Computed values

Formula & Symmetry & Case & Functional & Remark & 200 K lattice thermal conductivity [W m⁻¹ K⁻¹] & 400 K lattice thermal conductivity [W m⁻¹ K⁻¹] & 600 K lattice thermal conductivity [W m⁻¹ K⁻¹] \\
\hline
4H-carborundum & P63mc & substitutional zinc impurity at the carbon site (ZnC), 4H, C(h) site, charge state +1, 3 unpaired electrons, free-carrier scattering neglected, defect concentration 1×10²⁰ cm⁻³, directionally averaged & PBEsol (partly with r2SCAN force constants) + T-matrix and Boltzmann transport & the same calculation in r2SCAN missed its lab check on dopants that give free carriers; the defect's scattering is probably a little low; leaves out scattering by the defect's spin or reorientation; from a small supercell, whose images affect the defect strongly & 244 & 119 & 83.3 \\
diamond (carbon) & - & aluminum at a substitutional site (AlC), defect density 1e20 cm-3, +1 charge state, 2 unpaired spins, electron-phonon scattering not included & PBEsol (partly with r2SCAN force constants) + T-matrix and Boltzmann transport & the same calculation in r2SCAN missed its lab check on dopants that give free carriers; leaves out scattering by the defect's spin or reorientation; rough, as its spin state depends on the k-points & 1240 & 504 & 411 \\